We ran PBEsol on PdSbZr (101) (space group Pnma, #62) and found that its electron work function is 3.77 eV.
We ran r2SCAN, harmonic on BaCu2Se2 (space group Pnma, #62) and found that its upper limit of the r2SCAN phonon spectrum is 197 cm-1, its r2SCAN frequency of the softest primitive-cell-doubling mode (negative when imaginary) is 30.7 cm-1 and its first phonon band gap edge ratio from r2SCAN (upper/lower, 1 when there is no gap) is 1.